Simulation summary

* orthorhombic perovskite-type LaScO3 (010)–Hf (0001) interface: r2SCAN+rVV10 interfacial distance 1.16 Å
* MgSb2Te4 (R-3m), electrons: HSE06+SOC peak τ-scaled power factor σS²/τ at 900 K 99 ×10¹⁰ W/(m K² s)
* Fe2LuO4 (Pm): r2SCAN+U shifted to the HSE06 gap direct absorption coefficient at 589 nm 12 per μm
* FeIr5In4 (P4/mmm): r2SCAN+SOC orbital magnetic moment of iron with spins along c 0.098 Bohr magnetons, m_orb(Fe) for M ∥ [110] 0.075 Bohr magnetons
* GePtYb (Pnma): DFT-r2SCAN EFG tensor eigenvalue Vzz for Pt 20.0 ×10²¹ V/m², ηQ(Pt) 0.18
* Be2TeS (I-42d): DFT-r2SCAN polaron-renormalized hole effective mass 0.93 m_0
* CoNi (C2/m): DFT-r2SCAN elastic stiffness constant C46 1.9 GPa
* MnC6H2O4N2·2H2O (P-1): r2SCAN+SOC magnetic anisotropy constant K 0.010 MJ/m³, MCA energy 0.013 meV per magnetic atom
* AuI3La4O4 (Amm2), 197Au Mössbauer resonance: r2SCAN+rVV10 Au quadrupole splitting -0.71 mm/s, EFG tensor eigenvalue Vzz for Au -6.61 ×10²¹ V/m², ηQ(Au) 0.26
* MnO6Sn2 (P42/mnm): r2SCAN+SOC orbital magnetic moment of manganese with spins along c -0.015 Bohr magnetons, orbital moment μL of Mn for spins parallel to the a axis -0.018 Bohr magnetons
* Ir (110)/PbI2 monolayer contact: r2SCAN+rVV10 (remark: the sheet didn't stay whole) vacuum level shift on adding the 2D layer -0.684 eV
* FeNb2O6 (Pbcn), Fe migration by the interstitial mechanism, charge: 2, path: the easiest: r2SCAN+U on a learned potential's paths activation energy for migration 1.01 eV
* Ba4Nb3O12Sr (Im-3m): DFT-r2SCAN Curie temperature (Tc) 52 K, molecular-field ordering temperature 100 K, Curie–Weiss θ 100 K, total magnon bandwidth W_mag 304 meV
* Au6La2Zn (P-3m1): DFT-r2SCAN absolute value of the nuclear quadrupole coupling constant of gold 128 MHz, highest Au NQR frequency 67.2 MHz, absolute value of the nuclear quadrupole coupling constant of zinc 0.217 MHz, highest Zn NQR frequency 0.065 MHz
* Cr4Mo (I4/m): r2SCAN+SOC orbital magnetic moment of molybdenum with spins along c -0.007 Bohr magnetons, orbital magnetic moment of chromium with spins along c -0.012 Bohr magnetons, orbital moment μL of Mo for spins parallel to the a axis -0.005 Bohr magnetons, orbital moment μL of Cr for spins parallel to the a axis -0.012 Bohr magnetons
* CaNp3O12Rb2 (C2/m): DFT-HSE06 calculated band gap 2.52 eV
* Ge4IrRh3Y2 (P-4m2), 193Ir Mössbauer resonance: DFT-r2SCAN Ir quadrupole splitting -0.47 mm/s, EFG tensor eigenvalue Vzz for Ir -3.03 ×10²¹ V/m², ηQ(Ir) 0.00
* Sc2CSb (R-3m): DFT-r2SCAN luminous transmittance of a 10 nm thick film 31 %
* KO6Os2 (Fd-3m): DFT-r2SCAN absolute value of the nuclear quadrupole coupling constant of osmium 153 MHz, highest Os NQR frequency 77.2 MHz
* rock-salt CNb: r2SCAN0 magnetization M 0.00 Bohr magnetons per atom
* K2AuSbBr6 (P1): r2SCAN+rVV10 EFG tensor eigenvalue Vzz for Au -34.9 ×10²¹ V/m², ηQ(Au) 0.23, absolute value of the nuclear quadrupole coupling constant of gold 461 MHz, highest Au NQR frequency 233 MHz
* OsOF4 (P21/c): r2SCAN+rVV10 shifted to the HSE06 gap direct absorption edge (α = 10 μm⁻¹) 3.18 eV
* SnSe1−xTex (x = 0.9) (Pnma), random substitutional alloy: DFT-HSE06 calculated band gap 0.59 eV
* a-Bi2O3-Al2O3-HfO2 (molar ratio 31.7:27:41.3): DFT-r2SCAN (remark: a learned potential made the glass) static dielectric constant 21.831
* Al4AuRhSr2 (Amm2): DFT-r2SCAN EFG tensor eigenvalue Vzz for Au 19.4 ×10²¹ V/m², ηQ(Au) 0.50, absolute value of the nuclear quadrupole coupling constant of gold 257 MHz, highest Au NQR frequency 134 MHz
* Al3NdO8Pb2 (Pn-3m): DFT-r2SCAN (remark: 4f levels left out) calculated band gap with SOC 2.83 eV, calculated direct band gap with SOC 3.03 eV
* AgAuP2Rb4 (C2/m): r2SCAN+rVV10 EFG tensor eigenvalue Vzz for Au -58.2 ×10²¹ V/m², ηQ(Au) 0.09, absolute value of the nuclear quadrupole coupling constant of gold 770 MHz, highest Au NQR frequency 386 MHz
* Al4AuCa2Pt3 (P-4m2), 197Au Mössbauer resonance: DFT-r2SCAN Au quadrupole splitting 1.64 mm/s, EFG tensor eigenvalue Vzz for Au 15.5 ×10²¹ V/m², ηQ(Au) 0.00
* AuIn3K (I4mm): DFT-r2SCAN absolute value of the nuclear quadrupole coupling constant of gold 75.2 MHz, highest Au NQR frequency 37.6 MHz
* CaIr2Zn3 (P6/mmm): DFT-r2SCAN EFG tensor eigenvalue Vzz for Ir -19.1 ×10²¹ V/m², ηQ(Ir) 0.68, absolute value of the nuclear quadrupole coupling constant of iridium 378 MHz, highest Ir NQR frequency 203 MHz
* Ca2In/SiGe (110) Schottky junction: DFT-r2SCAN interfacial energy -0.06 J m-2
* Bi2FeO6Zn (R3): r2SCAN+SOC m_orb(Fe) for M ∥ [0.17 1 0] 0.017 Bohr magnetons, m_orb(Fe) for M ∥ [1 0.36 0.07] 0.016 Bohr magnetons